First-principles data

compound  symmetry  system  method  Ti Bader charge q (ground state) [e]
monoclinic ZrO2  P21/c  Ga on Zr's site next to Ti on Zr's site, charge -1, atom: Ti with 7 O at 1.88 to 2.40 Å, part of the defect  DFT-r2SCAN  2.32